{"compound": "amorphous ternary oxide containing gallium and zinc in a mole ratio of 1 to 2", "system": "Zn atom (bonded to 4 O; 3.61 Å from the defect) at an O vacancy (charge 0; the missing O was bonded to 2 Ga and 1 Zn; nearest metals Zn at 1.5 Å, Ga at 1.9 Å, Ga at 2.4 Å, Ga at 2.9 Å and Zn at 3.2 Å)", "method": "LAK on r2SCAN geometries", "remark": "such values missed their lab check; a learned potential made the glass; includes a lasting rearrangement of the glass", "zinc-67 quadrupolar coupling C_Q [MHz]": 22.6}
{"compound": "HCOOH(ads) → CHOH(ads) + O(ads) on Ru(0001) with 1.3 nm⁻² of preadsorbed 2,3-dimethylbutadiene", "system": "1.59 nm² cell, dmbd: 2,3-dimethylbutadiene", "method": "rev-vdW-DF2", "remark": "this method missed its lab check on clean surfaces' barriers; any barrier to entering the layer is left out", "apparent activation energy relative to the gas-phase reactant [eV]": -0.16}
{"compound": "V_O–H complex near the a-HfO2/a-In2O3 interface", "system": "0.0 Å deep in a-HfO2, measured from interface 1", "method": "TASK", "remark": "one site in one model; one charge is only metastable; the glass itself may hold the carrier; the passivant doesn't stay bonded at the defect; the defect moves or rebonds away from this site; its depth differs with its charge; the same calculation in HSE06 missed its lab check", "Fermi level above the amorphous In2O3 VBM at which charge states +3 and +1 have equal formation energy [eV]": 2.30}
{"compound": "gaseous Co(SiH3)", "system": "name: (silyl)cobalt", "method": "binary-encounter-Bethe (BEB) theory on G0W0 levels//ωB97X-D3(BJ)", "remark": "not checked against measurements", "maximum total electron-impact ionization cross section [Å²]": 9.18, "electron energy at the peak of the ionisation cross section [eV]": 76}
{"compound": "bixbyite In2O3", "system": "Os_In, charge +1, spin 1, on the In site with 6 O at a mean 2.18 Å, about Ci symmetry, nucleus: O with 1 Os at 1.99 Å and 3 In at 2.22 to 2.29 Å, 1.99 Å from the atom with the most spin, mean of 2 alike", "method": "HSE06 hybrid DFT", "PAW-sphere p spin population of the atom [electrons]": 0.052}
{"compound": "low-cristobalite SiO2 (101) facet terminated by single silanols at 4.9/nm²", "system": "C atom (in C6H20HfLaN3O2; bonded to 3 H, N and La) of the adsorbed product of the step La-O-H* + Hf(NMe2)4 → La-O-Hf(NMe2)3* + HNMe2 (earlier: LaCp3 binds at O-H and loses Cp as CpH, then H2O replaces the grafted group's Cp with OH, releasing CpH (twice)), coverage = 0.61/nm2", "method": "HSE06 ΔSCF on r2SCAN+rVV10 geometries", "remark": "not checked against measurements; the product may have lower forms; less sure, as electrons probably drifted into a level that the hole pulls down", "C 1s binding-energy shift relative to gas-phase Hf(NMe2)4 (C bonded to 3 H and N), averaged over 8 atoms of this kind [eV]": 0.88}
{"compound": "interstitial Ni atom in a-SiOₓ (x = 1.75)", "system": "q = -1, midgap Fermi level, mean over the most stable site in each supercell", "method": "r2SCAN meta-GGA", "remark": "not checked against measurements; the glass is a bond-switching model", "solution energy referenced to bulk Ni [eV]": 3.41, "solution energy relative to a free nickel atom [eV]": -1.18}
{"compound": "cubic Y2O3", "space_group": "Ia-3", "system": "Hf migration by the vacancy mechanism, path: the lowest for long-range travel, on Y's site, paired with a vacancy of Y, charge -2", "method": "r2SCAN meta-GGA", "remark": "a rival form or path lies close; not checked against measurements", "migration barrier at a hydrostatic volumetric strain of -1.5% [eV]": 3.593, "migration barrier at a hydrostatic volumetric strain of +1.5% [eV]": 3.404, "lowest migration barrier over all orientations under -2% biaxial strain in the (001) plane [eV]": 3.383, "lowest migration barrier over all orientations under +2% biaxial strain in the (001) plane [eV]": 2.995, "diffusion barrier for the most favourable orientation under uniaxial [110] loading, strain -1% [eV]": 3.509, "diffusion barrier for the most favourable orientation under uniaxial [110] loading, strain +1% [eV]": 3.409}
{"compound": "bare Ge(100), with buckled dimers (p(2×2))", "system": "reaction H2 → H* + H* (dissociative adsorption), 1.28 nm² cell", "method": "r2SCAN+rVV10", "ZPE correction to the activation barrier, relative to the adsorbed state [eV]": -0.03, "ZPE correction to the apparent activation barrier, measured from the separated reactants [eV]": 0.02, "zero-point energy correction to the adsorption energy before reaction [eV]": 0.05, "zero-point correction to ΔE_rxn, from the separated reactants to the product [eV]": 0.13}
{"compound": "bare Mo(110)", "system": "band of the rock of CH3 bonded to Si (mixed with the rock of CH3 bonded to Mo and Si; the lower in wavenumber of 2 such; one mode per cell) at the reacting site before the step Cl* + SiMe3* → SiMe3Cl (earlier: SiMe3Cl dissociates at its bond to Cl), 1.1 nm² cell", "method": "r2SCAN+rVV10", "remark": "not checked against measurements", "out-of-plane IR intensity per cell [km/mol]": 1.7}
{"compound": "monoclinic P21/c Hf0.75Zr0.25O2 with 3.12% cation-site Ca doping and 1.56% of O sites vacant for charge compensation", "system": "σ = 0, single SQS configuration, Hf23Zr8CaO63", "method": "r2SCAN meta-GGA", "direction-averaged clamped-strain static permittivity": 18.1, "lowest principal static dielectric constant at constant strain": 15.1, "intermediate principal value of the clamped static dielectric tensor": 18.9, "greatest principal value of the static relative permittivity tensor at zero strain change": 20.3}
{"compound": "4H-SiC", "space_group": "P63mc", "system": "Mo on Si's site, 4H polytype, charge 0, spin 1, on the quasi-cubic site of Si, about C3v symmetry, nucleus: Mo with 4 C at 2.02 to 2.07 Å, part of the defect and with the most spin", "method": "PBEsol on HSE06 geometries", "remark": "transition-metal guests' couplings missed their lab check; the orbital term is left out, and may be large", "isotropic hyperfine coupling constant a_iso of ⁹⁵Mo [MHz]": 37.5, "molybdenum-95 axial hyperfine coupling b (A∥ = a + 2b) [MHz]": -3.52}
{"compound": "rutile SnO2", "space_group": "P42/mnm", "system": "Hg on Sn's site, net spin 1 μB at charge +1 and 2 μB at charge 0", "method": "HISS", "ΔQ (+1/0) [amu^½ Å]": 1.72, "maximum displacement of any atom between the q = +1 and q = 0 geometries [Å]": 0.14}
{"compound": "wet chemical oxidation of the Zn-Te bond in ZnTe (cluster model Zn(OH)(H2O)2-TeH) by aqueous H2O2", "system": "with 3 extra water molecules treated explicitly, 1 mol L⁻¹ etchant, oxidation via a multistep mechanism", "method": "ωB97M-V/SMD//B3LYP-D4", "remark": "this method missed its lab check; the change with temperature is unreliable; probably too high, as this functional overestimates saddles with a long O-O bond; the metal has fewer neighbors than in many solids, so may react far more easily than its film; the metal may hold too few waters; ωB97M-V's barriers on metals are below measured ones", "largest free energy barrier at 80 °C measured from the reactants or any preceding minimum [kJ/mol]": 107.3, "base-10 logarithm of the per-bond Eyring rate in s⁻¹ at 80 °C and an etchant concentration of 1 mol L⁻¹": -3.0}
{"compound": "fluorinated anatase TiO2(001), with 4.7 terminal F per nm²", "system": "recoil ejection of O from the surface, primary knock-on atom O, 1.90 Å deeper than the outermost atom, 3 O–Ti bonds to the slab, directed along the normal toward vacuum, 1.28 nm² cell, 0 K", "method": "r2SCAN+rVV10 on r2SCAN geometries", "remark": "not checked against measurements", "ΔE for removal of neutral O to infinity (all atoms frozen) [eV]": 8.72}
{"compound": "Zr(NMe2)4 adsorbed on hydroxylated wurtzite ZnO(0001), with 5.6 bridging OH per nm²", "system": "coverage 0.92 per nm², intact", "method": "r2SCAN+rVV10", "remark": "not checked against measurements; the slab has an unscreened polarization field; a bond of the surface opens", "adsorption energy (negative if bound) [eV]": -3.35}